Computed values

- Bi2O2Se(112) grown on Ba3P14(011): r2SCAN+rVV10 with HSE06 band edges (remark: this method missed its lab check) CBM of Bi2O2Se relative to Ba3P14 -1.45 eV
- Au1 Mn5 Ti6 [Immm, no. 71]: r2SCAN meta-GGA E above hull 37 meV per atom
- C14H13ClHgN4O3 [Cc, no. 9]: r2SCAN+rVV10 electric field gradient V_zz at Hg -65.4 ×10²¹ V/m², EFG asymmetry parameter η at the Hg site 0.27, absolute value of the nuclear quadrupole coupling constant of mercury 612 MHz, highest Hg NQR frequency 310 MHz
- Ba3 Ni1 O4 [R-3, no. 148]: r2SCAN+U elastic stiffness C15 1.2 GPa
- Ba1 Ga2 Ir2 [I4/mmm, no. 139], 193Ir Mössbauer parameters: r2SCAN meta-GGA ΔE_Q(Ir) 3.82 mm/s, electric field gradient V_zz at Ir 24.8 ×10²¹ V/m², EFG asymmetry parameter η at the Ir site 0.00
- In2 Ir2 Ru1 Sn1 Y3 [Amm2, no. 38]: r2SCAN meta-GGA absolute value of the nuclear quadrupole coupling constant of iridium 592 MHz, highest Ir NQR frequency 300 MHz
- Ba1 N2 Zr1 [P4/nmm, no. 129], Zr_i: r2SCAN with HSE06 band edges (remark: further charges may be stable) trap level E_t − E_v (1+/0) 2.06 eV
- MgZnSe2 [I-42d], interstitial Se: r2SCAN+rVV10 with HSE06 band edges (remark: further charges may be stable) no. of unpaired electrons for defect charge -2 0.00